transition-state theory on rev-vdW-DF2//r2SCAN+rVV10 predicts that the reaction O-H* + Ti(NMe2)4 → O-Ti(NMe2)3* + HNMe2 (Ti(NMe2)4 = tetrakis(dimethylamido)titanium) on methylated amorphous SiO2 with 2.8 × 10¹⁴ Si-CH3/cm² and 1.4 × 10¹⁴ OH/cm² (SiOCH model) (1.45 nm² surface unit cell, gas-phase pressure of 10 Pa) (remark: this method missed its lab check on sticking probabilities; an upper limit; no saddle was found; one patch of a glass that a learned potential made; the slab may have a lower form) has a log10 of the net rate per site in s⁻¹ at 150 °C, ignoring competing reactions of 4.2, a log10 of the net rate per site in s⁻¹ at 250 °C, ignoring competing reactions of 4.2, a log10 of the net rate per site in s⁻¹ at 350 °C, ignoring competing reactions of 4.1 and a log10 of the net rate per site in s⁻¹ at 450 °C, ignoring competing reactions of 4.1.

transition-state theory on ωB97M-V//r2SCAN+rVV10 predicts that the reaction [C11H19O2]* + Hf(NMe2)4 → NMe2* + [C11H19O2]Hf(NMe2)3 (Hf(NMe2)4 = tetrakis(dimethylamido)hafnium) at a full inhibitor layer of 2,2,6,6-tetramethyl-3,5-heptanedione (enol) (bound by Hthd + NH2* → C11H19O2* + NH3; 1.7 per nm²) on non-crystalline Si3N4 with 4.3 surface NH2 and 4.3 surface NH per square nanometer (1.16 nm² surface unit cell, gas-phase pressure of 10 Pa) (remark: not checked against measurements; from a constrained structure, not a true saddle; its edge-sharing tetrahedra may be unusually reactive; one patch of a glass that a learned potential made; the final products' energy is unknown; the slab has a lower form; with estimated vibrations) has a log10 of the net rate per site in s⁻¹ at 150 °C, ignoring competing reactions of -80.4, a log10 of the net rate per site in s⁻¹ at 250 °C, ignoring competing reactions of -66.3 and a log10 of the net rate per site in s⁻¹ at 350 °C, ignoring competing reactions of -56.7.